compound  symmetry  case  method  result
cubic diamond (carbon)  -  lattice vacancy, charge +1, spin 1/2, about C2v symmetry, nucleus: C with 3 C at 1.48 to 1.50 Å, with the most spin, mean of 2 alike  DD-PBE0 on HSE06 geometries  isotropic ¹³C hyperfine coupling constant 161 MHz; dipolar ¹³C hyperfine coupling constant T (A∥ = a_iso + 2T) 51.6 MHz; site spin magnetisation (Voronoi-cell integration) 0.482 electrons
3C-silicon carbide  F-43m  carbon vacancy paired with the carbon vacancy, 3C polytype, charge +1, spin 1/2, about Cs symmetry, nucleus: C with 4 Si at 1.87 to 2.02 Å, 3.43 Å from the atom with the most spin, mean of 2 alike  HSE  isotropic ¹³C hyperfine coupling constant 38.3 MHz; dipolar ¹³C hyperfine coupling constant T (A∥ = a_iso + 2T) 4.53 MHz; site spin magnetisation (Voronoi-cell integration) 0.048 electrons; N_s↑ − N_s↓ in the atom's PAW sphere 0.006 electrons; site-projected net spin of p character (PAW sphere) 0.025 electrons